Simulation summary

An indium-on-titanium substitution in K2TiAs2 in Ibam (1 in 6) was studied in r2SCAN, where its a equals 7.287 Å, its lattice constant b equals 13.42 Å, its length of lattice vector c equals 6.468 Å, its avg. dopant–NN distance (4 neighbors) equals 2.664 Å and its relative variation of the volume per atom equals 0.678 %.
A sulfur atom occupying a selenium lattice site in cubic Ag$_{3}$AsSe$_{4}$ in P$\bar{4}$3m, no. 215 (site fraction 1/16) was studied in r2SCAN, where its a equals 5.921 Å, its avg. dopant–NN distance (4 neighbors) equals 2.459 Å and its relative variation of the volume per atom equals -0.832 %.
An oxygen atom occupying a nitrogen lattice site in cubic ZrHf$_{3}$CN$_{3}$ in Pm$\bar{3}$m, no. 221 (site fraction 1/12) was studied in r2SCAN, where its a equals 4.562 Å, its avg. dopant–NN distance (6 neighbors) equals 2.358 Å and its relative variation of the volume per atom equals 0.085 %.
Within r²SCAN+D3(BJ), an arsenic atom occupying a sulfur lattice site (site 5 of 5) in monoclinic Zr$_{4}$S$_{5}$SeTe$_{2}$ in Pm, no. 6 (site fraction 1/15) is found to have an a of 9.107 Å, a lattice constant b of 3.737 Å, a length of lattice vector c of 9.033 Å, an avg. dopant–NN distance (3 neighbors) of 2.642 Å and a relative variation of the volume per atom of -0.653 %.
Within r2SCAN, trigonal AlPd$_{3}$Sc$_{2}$ in P$\bar{3}$m1, no. 164 is found to have an a of 4.545 Å and a length of lattice vector c of 11.13 Å.
Ga substituting for Sn in PbSnS2 in R3m (1 in 7) was studied in r²SCAN+rVV10, where its a equals 3.985 Å, its length of lattice vector c equals 22.29 Å, its avg. dopant–NN distance (6 neighbors) equals 2.789 Å and its relative variation of the volume per atom equals -2.322 %.
Within PBEsol, a lead atom occupying a gallium lattice site in monoclinic GaMn$_{3}$ in P2$_{1}$/m, no. 11 (site fraction 1/8) (remark: doubtful) is found to have an a of 5.079 Å, a lattice constant b of 4.170 Å, a length of lattice vector c of 5.247 Å, an avg. dopant–NN distance (12 neighbors) of 2.689 Å and a relative variation of the volume per atom of 3.199 %.
Within r2SCAN, a nitrogen atom occupying a boron lattice site (next to 6 B) in rhombohedral B$_{13}$C$_{2}$ (7.69% N doping) is found to have an a of 5.572 Å and an avg. dopant–NN distance (6 neighbors) of 1.807 Å.